First-principles data

Mg<sub>4</sub>Rh<sub>7</sub>P<sub>6</sub> (Im-3m), (111) slab by DFT-r2SCAN (remark: on (111), C next to Rh, O to Mg and Rh) → barrier to splitting adsorbed CO2 in r2SCAN 1.34 eV, barrier to splitting gaseous CO2 in r2SCAN 0.62 eV, energy of CO2's fragments side by side in r2SCAN 0.15 eV, transition-state energy for splitting CO2 in r2SCAN 0.62 eV
MgCu3 (R3m), (0001) surface by DFT-r2SCAN (remark: on the first side of (0001), C next to Cu, O to Cu and Mg) → barrier to splitting adsorbed CO2 in r2SCAN 0.49 eV, transition-state energy for splitting CO2 in r2SCAN 0.04 eV, energy of CO2's fragments side by side in r2SCAN -0.71 eV
Li<sub>6</sub>Rh<sub>4</sub>Pt<sub>8</sub>Ge<sub>3</sub>Si<sub>3</sub> (P-3m1), (0001) slab by DFT-r2SCAN (remark: on the Li side of (0001), next to Li and Rh) → barrier to splitting adsorbed CO2 in r2SCAN 1.25 eV, transition-state energy for splitting CO2 in r2SCAN -0.84 eV